DFT results

Q: What does r2SCAN meta-GGA give for monoclinic Sr<sub>4</sub>MnCuO<sub>6</sub> (strontium manganese copper oxide) (C2/m, no. 12)?
A: The highest zone-center phonon frequency of the computed cell is 564.0 1/cm, the maximum local spin moment is 2.922 μB and the mixing energy relative to Sr<sub>2</sub>CuO<sub>3</sub> and Sr<sub>2</sub>MnO<sub>3</sub> in the Immm structure is -5.129 meV atom⁻¹.

Task: estimate the SevenNet-l3i5 (machine-learned potential) result for cubic O<sub>4</sub>SiTi (F-43m, no. 216).
Answer: lowest optical-branch frequency at the BZ center (negative for an imaginary mode) 30.32 1/cm

Task: estimate the r2SCAN meta-GGA result for trigonal BaInGe (barium indium germanide) (P3m1, no. 156).
Answer: density of states within about 0.2 eV of the Fermi energy 0.417 states/eV per atom, average electron speed at the Fermi level 5.707 10⁵ m/s, free-carrier plasma energy averaged over all directions 3.386 eV, unscreened plasma energy in the basal plane 3.427 eV, free-carrier plasma energy in the c direction 3.304 eV and ρ × λ (directional average) 25.42 10⁻¹⁶ Ω m²

Q: What does optB88-vdW give for orthorhombic Mg<sub>2</sub>Pd<sub>2</sub>Zn intermetallic (Immm, no. 71)?
A: The density of states within about 0.2 eV of the Fermi energy is 0.302 states/eV per atom.